rev-vdW-DF2 run on RuO(OH)* + H* -> RuO* + H2O* on Ru (0001) (remark: this method puts whole depositions too far uphill) finished: reaction energy with each species adsorbed separately = 0.81 eV
r2SCAN on r2SCAN+rVV10 geometries run on silicon-rich hydrogenated amorphous silicon nitride (SiN:H) with 13% H (modelled as Si52N56H16), reaction Si-H + H2O → Si-OH + H2 of one molecule with one Si-H bond, at one 1.48 Å bond picked as typical, with the attacked Si bonded to 1 H, 2 N and 1 Si, and the leaving H to 1 Si (remark: the same calculation in r2SCAN+rVV10 missed its lab check on reaction energies; the glass is a bond-switching model) finished: ΔE_rxn (vs. free molecule + empty glass, by-product removed to the gas phase, negative = favourable) = -0.90 eV
r2SCAN+rVV10//rev-vdW-DF2 run on surface reaction C5H5* + O* → cyclo[CCHCHCHCH]* + OH* over Ir(211) (remark: not checked against measurements) finished: reaction energy with each species adsorbed separately = 0.22 eV
RPBE//rev-vdW-DF2 run on dissociation of adsorbed CH3NH into adsorbed CH2NH and adsorbed H on the Ru/Si-terminated (110) surface of CsCl-type RuSi (remark: not checked against measurements) finished: reaction energy with each species adsorbed separately = 0.62 eV
rev-vdW-DF2 run on reaction Sc(N(CH3)2)2* → Sc(CH3NCH2)(N(CH3)2)* + H* on Al/Sc-terminated Al3Sc(111) (remark: this method puts whole depositions too far uphill) finished: reaction energy with each species adsorbed separately = -0.03 eV
rev-vdW-DF2 run on SiHF* → SiF* + H* step on the Ni-terminated δ-Ni2Si(100) slab (axes b < a < c) (remark: not checked against measurements) finished: reaction energy with each species adsorbed separately = 0.16 eV
RPBE//rev-vdW-DF2 run on dissociation step *Mo(CO)(NO) → *Mo(CO) + *NO on the (321) facet of Mo (remark: this method puts whole depositions too far uphill) finished: reaction energy with each species adsorbed separately = 0.54 eV
RPBE//r2SCAN+rVV10 run on otherwise H-covered 4H-SiC(000-1) with bilayer steps, reaction Br* + H* → HBr(g) (recombinative desorption) at an atom of a step's edge and a top atom bonded to it (Si-Br and C-H), 2.62 nm² cell (remark: not checked against measurements) finished: ΔE to the non-interacting products (reaction energy) = 3.14 eV, surface reaction energy excluding product desorption = 3.30 eV, product desorption energy = -0.16 eV
r2SCAN+rVV10//rev-vdW-DF2 run on splitting of chemisorbed CH3Cl into adsorbed CH3 and a chlorine adatom on Al-terminated θ-CuAl2(001) (remark: not checked against measurements) finished: reaction energy with each species adsorbed separately = -2.01 eV
RPBE//rev-vdW-DF2 run on dissociation step *CCN → *CN + *C on the (110) facet of RhAl terminated by both Al and Rh (remark: not checked against measurements) finished: reaction energy with each species adsorbed separately = 0.72 eV
RPBE//rev-vdW-DF2 run on elementary step TiI4* → TiI3* + I* on the Si-terminated (210) surface of TiSi (cell with b < c < a) (remark: this method puts whole depositions too far uphill) finished: reaction energy with each species adsorbed separately = -0.34 eV
optB88-vdW//rev-vdW-DF2 run on RhF2* dissociation to RhF* + F* at the (111) surface of rhodium (remark: this method puts whole depositions too far uphill) finished: reaction energy with each species adsorbed separately = 0.28 eV